Calculated properties

Task: estimate the r2SCAN result for a Ga atom (bonded to 4 O at 1.80 to 1.92 Å) in amorphous InGaZnO4 of low density (5.24 g/cm³) (defect-free, quenched sample 6) (remark: such values missed their lab check; a learned potential made the glass).
Answer: ⁷¹Ga QCC (C_Q) 26.9 MHz and EFG asymmetry parameter η 0.28

Task: estimate the B3LYP-D4/C-PCM with 12 explicit outer waters result for aqueous-phase [Ge(C2H5O2)(OH)3] (tetrahedral, singlet, ligand bound by 1 alcohol O, protonated at alcohol O; ligand, in any protonation state: ethylene glycol).
Answer: mean bond length from Ge to the ligand's alcohol O 1.787 Å, mean bond length ⟨Ge–OH⟩ 1.768 angstrom, number of hydrogen bonds donated to outer-sphere water molecules 4 and hydrogen-bond number N_HB (donor: outer waters, acceptor: solute) 5

Q: What does r2SCAN give for Se on Si's site next to interstitial N in diamond cubic Si [Fd-3m] (charge +1, Cs symmetry, local vibrational mode: the 2nd highest of 3)?
A: The harmonic vibrational frequency is 684 1/cm, the harmonic vibrational frequency (64-site supercell, single k-point) is 689 1/cm, the harmonic vibrational frequency with the defect's ¹⁴N replaced by ¹⁵N is 670 1/cm and the harmonic LVM frequency ω with one ³⁰Si instead of ²⁸Si at a distance of 1.73 Å from the defect N atom is 677 1/cm.

Q: What does transition-state theory on r²SCAN+rVV10 give for HfCl4 adsorbed on a full inhibitor layer of bis(dimethylamino)dimethylsilane (bound by SiMe2(NMe2)2 + H* → SiC4H12N* + C2H7N; 2.0 per nm²) on beta-Si3N4 (0001) with 6.0 OH and 6.0 NH groups per nm² (1.50 nm² cell) (remark: not checked against measurements; the slab has a lower form; with estimated vibrations)?
A: The Arrhenius activation energy of molecular desorption at 250 °C is 0.82 eV, the log10 of the frequency factor for molecular desorption in s⁻¹ at 250 °C is 18.1, the log10 k_des (k_des in s⁻¹) for desorption of the intact molecule at 150 °C is 8.3, the log10 k_des (k_des in s⁻¹) for desorption of the intact molecule at 250 °C is 10.2 and the log10 k_des (k_des in s⁻¹) for desorption of the intact molecule at 350 °C is 11.5.

Task: estimate the r²SCAN+rVV10 result for (cyclopentadienyl)tris(dimethylamido)hafnium adsorbed on a full inhibitor layer of C6H6 (bound by C6H6 → C6H6*; 2.5 per nm²) on clean (0001) surface of ruthenium (1.57 nm² cell) (remark: not checked against measurements).
Answer: molecular ΔE_ads (negative for binding) -0.83 eV

Q: What does r2SCAN give for an interstitial Fe atom in B20 ruthenium monosilicide?
A: The QTAIM charge of the Fe atom with the defect in the +2 charge state is -1.18 e, the QTAIM charge of the Fe atom with the defect in the +1 charge state is -1.14 e, the QTAIM charge of the Fe atom with the defect in the -1 charge state is -1.10 e and the QTAIM charge of the Fe atom with the defect in the -2 charge state is -1.25 e.

Task: estimate the PBEsol result for the step along [010] on the (100) surface of Mo [Im-3m] (unreconstructed, one layer high, from the vicinal (501) surface with terraces 7.8 Å wide, for the Mo atom with 11 neighbours within 3.25 Å).
Answer: outward displacement from the bulk position normal to the vicinal surface 0.01 angstrom, mean bond strain with respect to the bulk crystal -1.1 % and occupied d-band center relative to the Fermi level -2.46 eV

Q: What does r2SCAN give for W on the Ge site in zinc-blende Ge0.5Si0.5 [F-43m, #216] (remark: the spin is unsure)?
A: The unpaired-electron count n_unp at a net charge of 0 is 2, the unpaired-electron count n_unp at a net charge of -1 is 1, the unpaired-electron count n_unp at a net charge of -2 is 0.0, the local magnetic moment on the W atom in charge state 0, within its PAW sphere is 1.52 μ_B and the local magnetic moment on the W atom in charge state -1, within its PAW sphere is 0.76 μ_B.